Simulation summary

monoclinic Sr2Cu(OH)6 [P2_1/c]; a study of an altermagnet's splitting in HSE06 (with r²SCAN's k-mesh correction) (remark: from a coarse k-mesh); mean altermagnetic splitting in HSE06: 0.020 eV
Ge2 Rh1 U1 [Immm]; DFT (r2SCAN); volume: 19.2 Å³ per atom
AlB2-type CaGa$_2$; DFT (r2SCAN); density: 4.35 g/cm³; cohesive energy: 3.17 eV/atom; states at Fermi level: 0.45 per eV per atom
Ba1 Li2 Se4 Si1 [I$\bar{4}$2m]; HSEsol; volume: 24.4 Å³ per atom